Relaxed structures from a DFT study of the ligand transfer F* + NbCl5 → Cl* + NbFCl4, which hands Cl to a top Hf atom (originally bonded to 6 F) on HfF4(100)

They can include metastable forms and reference structures, such as a clean host or a free molecule. Learned potentials proposed many of the starting structures, and made any amorphous part.

A slab (Cl5F128Hf32Nb), relaxed in r2SCAN+rVV10 with the first 54 atoms held:
166
Lattice="12.5099 0 0 -3.1301 12.1119 0 0 0 30" pbc="T T F"
F 6.862 3.337 6
F -0.847 4.198 6.009
F -0.958 9.393 6
F 3.844 10.254 6.009
F 12.185 1.041 6.611
F 3.534 3.062 6.595
F 4.365 7.097 6.611
F 8.224 9.118 6.595
F 9.27 5.714 6.898
F 1.45 11.769 6.898
F 7.005 0.626 7.086
F -0.815 6.682 7.086
F 9.272 3.13 7.294
F 1.452 9.186 7.294
Hf 7.364 2.529 7.61
Hf 10.753 4.718 7.566
Hf -0.456 8.585 7.61
Hf 2.933 10.774 7.566
F 1.586 2.205 8.095
F 6.276 8.261 8.095
F 4.196 5.037 8.199
F 8.885 11.093 8.199
F 5.468 2.561 8.308
F 10.158 8.617 8.308
F 11.482 2.902 8.389
F 3.661 8.958 8.389
Hf -0.117 1.059 8.47
Hf 3.429 3.119 8.461
Hf 4.573 7.115 8.47
Hf 8.118 9.175 8.461
F 7.421 4.031 8.985
F -0.319 5.206 9.028
F -0.399 10.087 8.985
F 4.371 11.262 9.028
F 1.973 4.347 9.243
F 6.662 10.404 9.243
F 10.512 0.708 9.254
F 3.602 1.217 9.28
F 8.157 1.512 9.276
F 6.129 6.044 9.302
F 2.691 6.764 9.254
F 8.292 7.274 9.28
F 0.337 7.568 9.277
F -1.691 12.1 9.302
F 9.638 5.04 9.384
F 1.818 11.096 9.384
F 0.243 1.979 10.409
F 4.248 3.604 10.396
Hf 7.881 5.522 10.368
Hf 1.084 5.927 10.354
F 4.932 8.034 10.409
F 8.938 9.661 10.396
Hf 0.06 11.578 10.368
Hf 5.774 11.983 10.354
F 7.16 0.31 11.422
F 0.611 4.202 11.447
F 6.29 4.6 11.411
F 2.782 5.402 11.412
F -0.665 6.361 11.415
F -1.538 10.656 11.411
F 7.469 11.458 11.414
F 4.663 0.403 11.497
F 2.288 0.921 11.518
F 9.436 1.513 11.516
F 8.667 3.91 11.458
F 9.353 6.437 11.516
F 6.98 6.982 11.519
F 1.618 7.565 11.522
F 0.831 9.968 11.462
F 5.303 10.258 11.454
F 0.005 0.388 12.347
Hf 0.918 2.272 12.335
Hf 4.388 4.43 12.31
F 4.696 6.449 12.347
Hf 5.606 8.324 12.335
Hf 9.076 10.483 12.309
F 2.788 3.083 12.36
F 7.472 9.142 12.373
F 5.168 2.576 12.738
F 11.423 2.566 12.716
F 3.605 8.631 12.705
F 9.855 8.624 12.737
F 2.503 10.813 13.044
Hf 5.948 0.716 13.115
F 7.554 2.061 13.117
Hf 9.429 2.872 13.119
F 10.35 4.751 13.083
Hf 10.659 6.767 13.122
F -0.27 8.126 13.091
Hf 1.612 8.925 13.124
F 0.903 3.624 13.919
F 5.704 4.77 13.922
F -0.202 5.798 13.948
F 5.577 9.672 13.935
F -2.123 10.808 13.92
F 4.012 0.506 13.989
F 9.725 0.968 14.008
F 1.616 1.215 14.03
F 8.093 4.204 13.991
F 3.183 4.916 13.963
F 8.728 6.591 14.01
F 1.92 7.058 14.045
F 6.305 7.275 14.043
F 0.26 10.224 14.034
F 7.862 10.977 13.968
F 4.444 11.82 13.95
F 6.058 1.436 15.044
F 10.167 3.176 15.044
F 2.38 9.298 15.025
Hf 1.455 5.265 15.088
Hf 7.168 5.683 15.099
F -1.725 7.505 15.065
Hf 6.1 11.337 15.051
Hf -0.671 11.73 15.094
F 2.308 3.641 16.027
F 7.068 9.687 15.966
F 8.312 0.79 16.127
F -0.174 4.415 16.121
F -2.455 12.08 16.124
F 6.775 3.886 16.159
F 8.928 5.197 16.194
F 5.42 5.969 16.195
F 0.52 6.811 16.197
F -1.125 9.95 16.206
F 4.577 10.451 16.205
F 1.064 11.252 16.213
F 2.825 1.158 16.414
F 2.825 6.039 16.426
F 7.546 7.208 16.43
F 7.436 12.065 16.464
Hf 6.876 2.003 16.991
Hf 10.482 4.087 16.966
Hf -0.92 8.041 16.995
Hf 2.645 10.149 16.978
F 11.531 2.232 17.053
F 4.88 2.435 17.128
F 3.529 8.28 17.085
F 9.55 8.387 17.183
F 6.201 0.054 17.309
F 8.807 2.897 17.288
F 0.942 8.974 17.268
F 10.901 6.095 17.368
Hf 12.024 0.44 17.822
Hf 7.605 8.873 17.755
Hf 2.868 2.669 17.872
Hf 4.258 6.508 17.869
F 5.769 7.939 17.974
F 3.847 4.5 18.097
F 8.974 10.545 18.094
F 1.286 1.147 18.376
F 1.382 3.709 18.47
F 6.551 10.291 18.486
F 10.705 3.921 18.819
F 2.763 10.087 18.847
F 6.899 2.11 18.861
F -0.969 8.214 18.866
Cl 6.161 5.487 19.345
F 11.137 0.704 19.449
F 3.172 6.848 19.359
F 3.586 2.001 19.478
F 8.017 7.973 19.495
Cl 9.055 5.509 20.678
Cl 5.496 8.262 21.023
Nb 7.294 6.849 21.252
Cl 8.512 8.27 22.517
Cl 6.425 5.533 22.847

A slab (Cl5F128Hf32Nb), relaxed in r2SCAN+rVV10 with the first 54 atoms held:
166
Lattice="12.5099 0 0 -3.1301 12.1119 0 0 0 30" pbc="T T F"
F 6.862 3.337 6
F -0.847 4.198 6.009
F -0.958 9.393 6
F 3.844 10.254 6.009
F 12.185 1.041 6.611
F 3.534 3.062 6.595
F 4.365 7.097 6.611
F 8.224 9.118 6.595
F 9.27 5.714 6.898
F 1.45 11.769 6.898
F 7.005 0.626 7.086
F -0.815 6.682 7.086
F 9.272 3.13 7.294
F 1.452 9.186 7.294
Hf 7.364 2.529 7.61
Hf 10.753 4.718 7.566
Hf -0.456 8.585 7.61
Hf 2.933 10.774 7.566
F 1.586 2.205 8.095
F 6.276 8.261 8.095
F 4.196 5.037 8.199
F 8.885 11.093 8.199
F 5.468 2.561 8.308
F 10.158 8.617 8.308
F 11.482 2.902 8.389
F 3.661 8.958 8.389
Hf -0.117 1.059 8.47
Hf 3.429 3.119 8.461
Hf 4.573 7.115 8.47
Hf 8.118 9.175 8.461
F 7.421 4.031 8.985
F -0.319 5.206 9.028
F -0.399 10.087 8.985
F 4.371 11.262 9.028
F 1.973 4.347 9.243
F 6.662 10.404 9.243
F 10.512 0.708 9.254
F 3.602 1.217 9.28
F 8.157 1.512 9.276
F 6.129 6.044 9.302
F 2.691 6.764 9.254
F 8.292 7.274 9.28
F 0.337 7.568 9.277
F -1.691 12.1 9.302
F 9.638 5.04 9.384
F 1.818 11.096 9.384
F 0.243 1.979 10.409
F 4.248 3.604 10.396
Hf 7.881 5.522 10.368
Hf 1.084 5.927 10.354
F 4.932 8.034 10.409
F 8.938 9.661 10.396
Hf 0.06 11.578 10.368
Hf 5.774 11.983 10.354
F 7.171 0.309 11.443
F 8.669 3.902 11.437
F 6.29 4.594 11.416
F 2.78 5.404 11.422
F -0.665 6.364 11.415
F 5.304 10.255 11.445
F -1.537 10.66 11.405
F 7.469 11.46 11.419
F 4.661 0.393 11.517
F 2.287 0.927 11.5
F 9.441 1.515 11.51
F 0.61 4.205 11.456
F 9.348 6.439 11.514
F 6.976 6.975 11.528
F 1.622 7.569 11.511
F 0.831 9.964 11.457
Hf 0.92 2.269 12.332
F 2.787 3.086 12.348
Hf 4.392 4.426 12.313
Hf 5.607 8.327 12.342
Hf 9.074 10.482 12.305
F 0.006 0.39 12.362
F 4.695 6.445 12.353
F 7.476 9.136 12.367
F 5.167 2.569 12.75
F 11.427 2.571 12.726
F 3.609 8.619 12.711
F 9.861 8.624 12.718
F 2.526 10.805 13.035
Hf 5.959 0.711 13.139
F 7.556 2.064 13.129
Hf 9.423 2.875 13.105
F 10.344 4.755 13.068
Hf 10.648 6.772 13.121
F -0.263 8.115 13.095
Hf 1.615 8.926 13.11
F 0.915 3.606 13.937
F 8.073 4.241 13.934
F 5.685 4.769 13.936
F -0.216 5.783 13.943
F 5.582 9.702 13.919
F -2.107 10.789 13.897
F 4.051 0.49 14.025
F 9.736 0.956 13.998
F 1.688 1.214 13.988
F 3.174 4.883 13.981
F 8.724 6.61 14.017
F 1.916 7.043 14.02
F 0.264 10.221 14.012
F 7.885 10.947 13.984
F 4.431 11.846 14.026
F 6.288 7.277 14.063
F 10.094 3.191 15.025
F 2.373 9.289 15.013
F 6.069 1.481 15.077
Hf 1.434 5.277 15.06
Hf 7.169 5.679 15.107
F -1.725 7.51 15.06
Hf 6.146 11.343 15.089
Hf -0.677 11.702 15.081
F 0.666 0.074 15.983
F 6.993 9.618 15.977
F 2.255 3.683 16.124
F 6.802 3.851 16.135
F -0.166 4.39 16.122
F 8.379 0.826 16.174
F 8.922 5.172 16.181
F 5.405 5.894 16.234
F 0.516 6.8 16.191
F -1.154 9.953 16.197
F 4.574 10.483 16.221
F 1.053 11.234 16.204
F 2.873 1.139 16.422
F 2.837 6.056 16.373
F 7.537 7.181 16.451
F 7.485 11.974 16.484
F 11.345 2.153 16.925
Hf 6.936 2 17
Hf 10.492 4.042 16.962
Hf -0.934 8.036 17.007
Hf 2.641 10.157 16.963
F 3.539 8.295 17.051
F 4.893 2.518 17.174
F 9.555 8.367 17.24
F 0.938 8.97 17.248
F 6.18 0.081 17.28
F 10.897 6.075 17.331
F 8.786 2.943 17.41
Hf 12.219 0.48 17.834
Hf 2.955 2.618 17.801
Hf 7.575 8.876 17.774
Hf 4.204 6.522 17.858
F 5.737 7.859 17.991
F 8.81 10.53 18.026
F 0.992 2.314 18.061
F 3.44 4.529 18.247
F -1.692 12.049 18.497
F 6.434 10.159 18.597
F 10.951 3.905 18.78
F 2.76 10.102 18.831
F 6.844 2.074 18.873
F -0.908 8.115 18.882
Cl 5.97 5.328 19.295
F 3.104 6.941 19.321
F 11.237 0.787 19.406
F 3.388 1.994 19.512
F 7.96 7.82 19.454
Cl 8.945 5.25 20.397
Cl 5.518 8.081 21.087
Nb 7.304 6.647 21.167
Cl 8.633 7.942 22.443
Cl 6.491 5.274 22.747

A slab (Cl5F128Hf32Nb), relaxed in r2SCAN+rVV10 with the first 54 atoms held:
166
Lattice="12.5099 0 0 -3.1301 12.1119 0 0 0 30" pbc="T T F"
F 6.862 3.337 6
F -0.847 4.198 6.009
F -0.958 9.393 6
F 3.844 10.254 6.009
F 12.185 1.041 6.611
F 3.534 3.062 6.595
F 4.365 7.097 6.611
F 8.224 9.118 6.595
F 9.27 5.714 6.898
F 1.45 11.769 6.898
F 7.005 0.626 7.086
F -0.815 6.682 7.086
F 9.272 3.13 7.294
F 1.452 9.186 7.294
Hf 7.364 2.529 7.61
Hf 10.753 4.718 7.566
Hf -0.456 8.585 7.61
Hf 2.933 10.774 7.566
F 1.586 2.205 8.095
F 6.276 8.261 8.095
F 4.196 5.037 8.199
F 8.885 11.093 8.199
F 5.468 2.561 8.308
F 10.158 8.617 8.308
F 11.482 2.902 8.389
F 3.661 8.958 8.389
Hf -0.117 1.059 8.47
Hf 3.429 3.119 8.461
Hf 4.573 7.115 8.47
Hf 8.118 9.175 8.461
F 7.421 4.031 8.985
F -0.319 5.206 9.028
F -0.399 10.087 8.985
F 4.371 11.262 9.028
F 1.973 4.347 9.243
F 6.662 10.404 9.243
F 10.512 0.708 9.254
F 3.602 1.217 9.28
F 8.157 1.512 9.276
F 6.129 6.044 9.302
F 2.691 6.764 9.254
F 8.292 7.274 9.28
F 0.337 7.568 9.277
F -1.691 12.1 9.302
F 9.638 5.04 9.384
F 1.818 11.096 9.384
F 0.243 1.979 10.409
F 4.248 3.604 10.396
Hf 7.881 5.522 10.368
Hf 1.084 5.927 10.354
F 4.932 8.034 10.409
F 8.938 9.661 10.396
Hf 0.06 11.578 10.368
Hf 5.774 11.983 10.354
F 7.147 0.319 11.396
F 0.589 4.203 11.445
F 6.295 4.598 11.418
F 2.76 5.385 11.418
F -0.655 6.396 11.415
F 0.871 9.953 11.418
F -1.53 10.642 11.417
F 7.457 11.447 11.431
F 4.654 0.38 11.519
F 2.28 0.907 11.534
F 9.44 1.506 11.522
F 8.673 3.912 11.458
F 9.367 6.447 11.488
F 6.98 6.981 11.513
F 1.619 7.569 11.519
F 5.293 10.262 11.472
F -0.009 0.385 12.335
Hf 0.912 2.278 12.333
F 2.786 3.068 12.349
Hf 4.385 4.425 12.306
F 4.677 6.44 12.296
Hf 5.6 8.322 12.335
Hf 9.072 10.478 12.315
F 7.471 9.132 12.365
F 5.183 2.576 12.724
F 11.427 2.561 12.725
F 3.612 8.637 12.751
F 9.862 8.627 12.752
Hf 5.969 0.718 13.109
F 7.558 2.072 13.094
Hf 9.437 2.871 13.128
F 10.364 4.746 13.061
Hf 10.657 6.758 13.109
Hf 1.599 8.938 13.11
F 2.54 10.816 13.096
F -0.271 8.15 13.161
F 0.252 10.385 13.831
F 0.911 3.629 13.921
F 5.684 4.766 13.934
F -0.182 5.798 13.918
F 8.708 6.561 13.932
F -2.161 10.84 13.929
F 4.526 11.834 13.878
F 4.03 0.609 14.013
F 9.738 0.993 14.039
F 8.099 4.197 13.989
F 3.187 4.89 13.952
F 1.945 7.042 13.995
F 6.239 7.226 13.995
F 5.629 9.631 13.994
F 7.847 10.913 14.018
F 1.559 1.221 14.053
F 6.132 1.387 15.044
F 10.179 3.222 15.054
Hf 1.466 5.29 15.076
Hf 7.163 5.684 15.075
F -1.745 7.399 15.066
F 2.171 9.263 15.066
Hf 6.099 11.329 15.075
Hf -0.656 11.756 15.052
F 2.29 3.679 16.05
F -0.942 9.859 15.962
F 6.787 3.857 16.114
F -0.185 4.471 16.133
F 7.564 7.422 16.102
F 4.402 10.492 16.078
F 8.333 0.723 16.221
F 8.89 5.255 16.21
F 0.576 6.857 16.179
F 1.05 11.303 16.194
F 10.68 0.102 16.324
F 5.54 5.969 16.336
F 2.921 6.065 16.336
F -2.363 11.888 16.274
F 2.778 1.2 16.397
F 6.845 9.881 16.376
Hf -0.911 8.064 16.944
F 9.603 8.693 16.897
Hf 6.882 2.007 16.991
Hf 10.459 4.146 16.983
Hf 2.58 10.179 16.99
F 4.88 2.436 17.066
F 3.524 8.349 17.1
F 11.551 2.315 17.155
F 8.813 2.899 17.25
F 6.17 0.085 17.356
F 10.912 6.156 17.355
F 0.908 8.998 17.384
Hf 12.011 0.464 17.806
Hf 7.773 8.599 17.804
Hf 2.903 2.706 17.864
Hf 4.222 6.569 17.904
F 5.796 8.005 17.902
F 3.957 4.525 18.079
F 8.599 10.565 18.206
F 1.246 1.215 18.387
F 1.479 3.781 18.534
F 8.442 6.956 18.464
F 10.551 4.057 18.849
F -1.184 8.37 18.785
F 6.873 2.204 18.854
F 2.708 10.171 18.863
F 2.781 6.8 19.086
F 11.016 0.719 19.379
F 3.629 1.949 19.428
F 7.317 8.891 19.769
Cl 5.744 5.955 19.867
Cl 4.575 8.9 20.738
Cl 8.447 6.726 21.473
Nb 6.49 7.899 21.523
Cl 7.249 9.672 22.696
Cl 5.524 6.779 23.217

A slab (Cl5F128Hf32Nb), relaxed in r2SCAN+rVV10 with the first 54 atoms held:
166
Lattice="12.5099 0 0 -3.1301 12.1119 0 0 0 30" pbc="T T F"
F 6.862 3.337 6
F -0.847 4.198 6.009
F -0.958 9.393 6
F 3.844 10.254 6.009
F 12.185 1.041 6.611
F 3.534 3.062 6.595
F 4.365 7.097 6.611
F 8.224 9.118 6.595
F 9.27 5.714 6.898
F 1.45 11.769 6.898
F 7.005 0.626 7.086
F -0.815 6.682 7.086
F 9.272 3.13 7.294
F 1.452 9.186 7.294
Hf 7.364 2.529 7.61
Hf 10.753 4.718 7.566
Hf -0.456 8.585 7.61
Hf 2.933 10.774 7.566
F 1.586 2.205 8.095
F 6.276 8.261 8.095
F 4.196 5.037 8.199
F 8.885 11.093 8.199
F 5.468 2.561 8.308
F 10.158 8.617 8.308
F 11.482 2.902 8.389
F 3.661 8.958 8.389
Hf -0.117 1.059 8.47
Hf 3.429 3.119 8.461
Hf 4.573 7.115 8.47
Hf 8.118 9.175 8.461
F 7.421 4.031 8.985
F -0.319 5.206 9.028
F -0.399 10.087 8.985
F 4.371 11.262 9.028
F 1.973 4.347 9.243
F 6.662 10.404 9.243
F 10.512 0.708 9.254
F 3.602 1.217 9.28
F 8.157 1.512 9.276
F 6.129 6.044 9.302
F 2.691 6.764 9.254
F 8.292 7.274 9.28
F 0.337 7.568 9.277
F -1.691 12.1 9.302
F 9.638 5.04 9.384
F 1.818 11.096 9.384
F 0.243 1.979 10.409
F 4.248 3.604 10.396
Hf 7.881 5.522 10.368
Hf 1.084 5.927 10.354
F 4.932 8.034 10.409
F 8.938 9.661 10.396
Hf 0.06 11.578 10.368
Hf 5.774 11.983 10.354
F 7.16 0.31 11.418
F 0.612 4.203 11.446
F 6.292 4.601 11.417
F 2.784 5.402 11.409
F -0.665 6.363 11.418
F -1.54 10.655 11.41
F 7.467 11.456 11.419
F 4.66 0.408 11.495
F 2.285 0.917 11.519
F 9.437 1.513 11.514
F 8.669 3.911 11.457
F 9.352 6.438 11.517
F 6.981 6.982 11.52
F 1.618 7.564 11.52
F 0.826 9.965 11.454
F 5.303 10.258 11.457
Hf 0.917 2.271 12.335
Hf 4.388 4.429 12.311
F 4.698 6.447 12.347
Hf 5.605 8.323 12.337
Hf 9.076 10.482 12.31
F 0.001 0.389 12.352
F 2.789 3.079 12.356
F 7.471 9.141 12.374
F 5.173 2.578 12.737
F 11.422 2.569 12.71
F 3.606 8.628 12.706
F 9.853 8.624 12.742
F 2.506 10.814 13.021
Hf 5.95 0.715 13.111
F 7.559 2.057 13.111
Hf 9.429 2.873 13.119
F 10.347 4.753 13.088
Hf 10.656 6.768 13.127
F -0.273 8.129 13.095
Hf 1.609 8.929 13.117
F 0.899 3.621 13.914
F 5.692 4.772 13.941
F 3.174 4.914 13.95
F -0.202 5.8 13.945
F 5.581 9.668 13.941
F -2.123 10.809 13.919
F 4.02 0.509 13.993
F 9.732 0.962 14.003
F 1.619 1.214 14.028
F 8.085 4.203 13.988
F 8.723 6.592 14.011
F 1.917 7.066 14.044
F 0.26 10.235 14.02
F 7.866 10.965 13.981
F 4.443 11.815 13.952
F 6.297 7.271 14.052
F 6.071 1.444 15.035
F 10.163 3.174 15.041
F 2.376 9.324 15.006
Hf 1.453 5.264 15.08
Hf 7.169 5.683 15.108
F -1.726 7.497 15.075
Hf 6.104 11.335 15.05
Hf -0.67 11.731 15.094
F 2.305 3.635 16.018
F 7.053 9.686 16
F 8.32 0.797 16.116
F -0.173 4.415 16.112
F -2.453 12.072 16.123
F 6.793 3.888 16.175
F 8.94 5.19 16.184
F 0.532 6.807 16.204
F -1.123 9.939 16.2
F 4.583 10.461 16.211
F 1.06 11.258 16.212
F 5.436 5.962 16.251
F 2.821 1.159 16.416
F 2.849 6.018 16.382
F 7.559 7.201 16.434
F 7.426 12.051 16.484
Hf 6.886 2.001 16.984
F 11.541 2.217 17.004
Hf 10.495 4.08 16.968
Hf -0.908 8.034 17.006
F 3.508 8.283 17.009
Hf 2.645 10.157 16.963
F 4.889 2.422 17.096
F 9.561 8.375 17.229
F 6.203 0.061 17.296
F 8.831 2.881 17.303
F 0.945 8.986 17.263
F 10.908 6.089 17.376
Hf 12.033 0.447 17.818
Hf 7.607 8.861 17.772
Hf 2.898 2.691 17.861
Hf 4.214 6.542 17.865
F 5.724 7.994 17.905
F 3.943 4.501 18.072
F 8.981 10.549 18.09
F 1.281 1.192 18.37
F 1.45 3.763 18.483
F 6.6 10.246 18.614
F 10.824 3.888 18.805
F 2.801 10.093 18.83
F 6.881 2.112 18.855
F -0.937 8.207 18.877
F 5.638 5.975 19.264
F 11.124 0.722 19.431
F 7.893 7.73 19.407
F 3.615 1.999 19.46
Cl 2.645 6.89 19.551
Cl 8.23 4.878 19.701
Nb 6.945 6.37 20.878
Cl 5.615 8.212 21.161
Cl 5.811 4.914 22.148
Cl 8.546 6.968 22.345

A slab (Cl5F128Hf32Nb), relaxed in r2SCAN+rVV10 with the first 54 atoms held:
166
Lattice="12.5099 0 0 -3.1301 12.1119 0 0 0 30" pbc="T T F"
F 6.862 3.337 6
F -0.847 4.198 6.009
F -0.958 9.393 6
F 3.844 10.254 6.009
F 12.185 1.041 6.611
F 3.534 3.062 6.595
F 4.365 7.097 6.611
F 8.224 9.118 6.595
F 9.27 5.714 6.898
F 1.45 11.769 6.898
F 7.005 0.626 7.086
F -0.815 6.682 7.086
F 9.272 3.13 7.294
F 1.452 9.186 7.294
Hf 7.364 2.529 7.61
Hf 10.753 4.718 7.566
Hf -0.456 8.585 7.61
Hf 2.933 10.774 7.566
F 1.586 2.205 8.095
F 6.276 8.261 8.095
F 4.196 5.037 8.199
F 8.885 11.093 8.199
F 5.468 2.561 8.308
F 10.158 8.617 8.308
F 11.482 2.902 8.389
F 3.661 8.958 8.389
Hf -0.117 1.059 8.47
Hf 3.429 3.119 8.461
Hf 4.573 7.115 8.47
Hf 8.118 9.175 8.461
F 7.421 4.031 8.985
F -0.319 5.206 9.028
F -0.399 10.087 8.985
F 4.371 11.262 9.028
F 1.973 4.347 9.243
F 6.662 10.404 9.243
F 10.512 0.708 9.254
F 3.602 1.217 9.28
F 8.157 1.512 9.276
F 6.129 6.044 9.302
F 2.691 6.764 9.254
F 8.292 7.274 9.28
F 0.337 7.568 9.277
F -1.691 12.1 9.302
F 9.638 5.04 9.384
F 1.818 11.096 9.384
F 0.243 1.979 10.409
F 4.248 3.604 10.396
Hf 7.881 5.522 10.368
Hf 1.084 5.927 10.354
F 4.932 8.034 10.409
F 8.938 9.661 10.396
Hf 0.06 11.578 10.368
Hf 5.774 11.983 10.354
F 7.155 0.304 11.413
F 6.282 4.601 11.413
F 2.779 5.402 11.415
F -0.658 6.365 11.426
F 5.301 10.258 11.447
F -1.53 10.655 11.41
F 7.47 11.458 11.414
F 4.664 0.381 11.514
F 2.291 0.926 11.518
F 9.439 1.509 11.522
F 8.65 3.914 11.465
F 0.614 4.203 11.455
F 9.353 6.458 11.497
F 6.978 6.978 11.518
F 1.617 7.569 11.515
F 0.848 9.966 11.457
F 0.005 0.393 12.345
Hf 0.916 2.269 12.335
Hf 4.385 4.427 12.31
F 4.695 6.444 12.349
Hf 5.608 8.328 12.336
Hf 9.078 10.486 12.309
F 2.782 3.086 12.374
F 7.478 9.139 12.362
F 5.166 2.569 12.736
F 11.426 2.576 12.707
F 3.605 8.62 12.717
F 9.859 8.631 12.735
F 10.32 4.757 13.047
Hf 5.97 0.711 13.119
F 7.552 2.069 13.086
Hf 9.431 2.87 13.126
Hf 10.636 6.771 13.118
F -0.265 8.114 13.121
Hf 1.61 8.927 13.118
F 2.532 10.806 13.083
F 0.889 3.618 13.938
F 5.695 4.753 13.925
F 5.594 9.68 13.92
F -2.114 10.824 13.914
F 4.488 11.854 13.948
F 4.04 0.535 14.004
F 9.741 1.002 14.044
F 1.615 1.22 14.037
F 8.078 4.161 14.045
F 3.172 4.92 13.973
F -0.252 5.762 13.961
F 8.698 6.557 13.988
F 1.905 7.02 14.007
F 6.304 7.272 14.031
F 0.276 10.259 13.984
F 7.875 10.971 13.966
F 10.206 3.239 15.027
F -1.77 7.498 15.044
F 2.347 9.227 15.042
F 6.097 1.457 15.058
Hf 1.411 5.282 15.056
Hf 7.145 5.675 15.097
Hf 6.145 11.321 15.088
Hf -0.65 11.737 15.092
F 2.375 3.638 15.978
F 6.999 9.704 16.035
F 5.353 6.043 16.13
F 0.49 6.848 16.125
F -1.044 9.942 16.149
F 4.517 10.472 16.121
F 8.342 0.754 16.193
F 6.686 3.908 16.216
F -0.11 4.392 16.217
F 8.881 5.197 16.212
F 1.11 11.252 16.184
F -2.405 12.024 16.174
F 2.862 1.152 16.413
F 7.52 7.219 16.409
F 7.515 12.102 16.429
F 2.742 6.017 16.477
Hf 6.902 1.989 16.991
Hf 10.463 4.098 16.98
Hf -0.944 8.062 16.991
Hf 2.66 10.146 16.965
F 11.336 2.226 17.122
F 3.719 8.297 17.067
F 9.571 8.507 17.143
F 4.866 2.331 17.181
F 8.758 2.919 17.257
F 10.887 6.116 17.297
F 0.986 8.954 17.282
F 6.211 0.045 17.353
Hf 2.919 2.803 17.755
Hf 4.201 6.501 17.835
Hf 12.089 0.444 17.862
Hf 7.551 8.719 17.876
F 1.087 1.862 17.956
F 4.273 4.493 18.075
F 8.502 10.56 18.118
F 5.989 7.174 18.371
F 1.857 4.185 18.53
F 6.046 9.734 18.473
F 2.834 10.026 18.826
F 6.86 2.149 18.863
F 10.537 4.059 18.851
F -0.906 8.142 18.862
Cl -1.555 11.452 19.188
F 11.122 0.788 19.429
F 3.352 1.852 19.466
F 8.272 8.056 19.483
Cl 3.116 6.862 19.837
F 1.057 1.822 20.634
Cl 1.203 11.556 20.864
Nb 2.48 0.741 21.154
Cl 3.42 2.297 22.495
Cl -1.737 11.616 22.677
